Computed values

Ti4SbAs2P (P-3m1)
functional: r2SCAN meta-GGA
mean Bader charge (Ti): 1.43 e
mean Bader charge (Sb): -1.22 e
mean Bader charge (As): -1.39 e
mean Bader charge (P): -1.71 e

RbAg2F3 (Pmmn)
functional: r2SCAN meta-GGA
volume: 17.2 Å³/atom

YAl2Ge (P4/mmm)
functional: r2SCAN meta-GGA
width of hyperbolic range: 0.00 eV
mean interband ε2 from 800 to 2500 nm: 52

C8H2O3Cl2 (C2/c)
functional: r2SCAN+rVV10 shifted to the HSE06 gap
refractive index at long wavelengths: 1.89
electronic permittivity: 3.58
refractive index at 589 nm: 1.97
birefringence at long wavelengths: 0.585
birefringence at 589 nm: 0.689
Abbe number: 13

NaGdTe2 (R-3m)
functional: r2SCAN+rVV10
electrons per atom (filled shells, Gd 5d): 1.9
electrons per atom (filled shells, Gd 4f): 7.1
band centre from the valence band top (filled shells, Gd 4f): -5.09 eV
electrons per atom (filled shells, Te 5s): 1.7
band centre from the valence band top (filled shells, Te 5s): -10.15 eV
electrons per atom (filled shells, Te 5p): 4.8

Sc4Pd2PtAu (R-3m)
functional: r2SCAN meta-GGA
shear modulus: 41.8 GPa
Young's modulus: 113 GPa
Poisson ratio: 0.35
density: 8.95 g/cm³
hydrostatic bulk modulus: 127 GPa
universal anisotropy index: 0.03

TlTaOBr2Cl2 (C2)
functional: r2SCAN+rVV10
electrons per atom (filled shells, Tl 6s): 1.9
band centre from the valence band top (filled shells, Tl 6s): -3.20 eV
electrons per atom (filled shells, Tl 6p): 0.6
band centre from the valence band top (filled shells, Tl 6p): -2.50 eV
electrons per atom (filled shells, Ta 5d): 2.6
band centre from the valence band top (filled shells, Ta 5d): -3.58 eV

Fe2B (Fddd)
functional: r2SCAN meta-GGA
formation energy: -0.24 eV/atom
measured: Fe2B (I4/mcm): formation enthalpy -71.13 kJ/mol (298 K)

MoSn2 (P6222)
functional: r2SCAN meta-GGA
mean Bader charge (Mo): 0.08 e
mean Bader charge (Sn): -0.04 e

Y5RuAg2 (Pbam)
functional: r2SCAN meta-GGA
permittivity at 633 nm (ε1): -0.15
permittivity at 633 nm (ε2): 15

Ni2ZnGa4 (R-3m)
functional: r2SCAN meta-GGA
mean Bader charge (Ni): -0.63 e
mean Bader charge (Zn): 0.15 e
mean Bader charge (Ga): 0.27 e

Tl3Zn2SnF9 (P-3m1)
functional: r2SCAN shifted to the HSE06 gap
refractive index at 589 nm (across c): 1.92
refractive index at 589 nm (along c): 1.91